AlIn3P3As on AlGa3As2Sb2 at −0.5% strain, anion first was studied in PBE (remark: positive if it keeps its carrier in the second material), where its ΔECB equals 0.189 eV.
In7 Pt3(110) surface (space group Im-3m, No. 229) was studied in GGA-PBE, where its work function Φ equals 4.0 eV.
Pb2 Rh3 S2 (space group R-3m, No. 166) was studied in GGA-PBE, where its heat of formation equals -0.4 eV per atom.
Gd1 Pd1 Zn1 (space group P-62m, No. 189) was studied in r²SCAN, where its maximum local magnetic moment equals 7.11 μ_B, its saturation magnetisation μ_0M_s equals 0.00 T, its absolute spin polarisation at the Fermi level equals 0.0 % and its energy of the lowest non-ferromagnetic order relative to the ferromagnetic state equals -5 meV per magnetic atom.